DFT results

Pentakis(dimethylamido)tantalum adsorbed on a full inhibitor layer of bis(dimethylamino)dimethylsilane (bound by SiMe2(NMe2)2 + H* → SiC4H12N* + C2H7N; 0.7 per nm²) on methylated a-SiO2 (SiOCH model) with 2.8 Si-CH3 and 1.4 OH per nm² (1.45 nm² cell) was studied in r²SCAN+rVV10 (remark: one patch of a glass that a learned potential made; the slab may have a lower form), where its shortest adsorbate–surface C–H distance (C of the adsorbate, H of the surface) equals 2.70 Å, its height of the precursor Ta atom above the topmost heavy atom of the undisturbed layer equals 1.2 Å and its Bader charge of the adsorbate equals 0.01 e.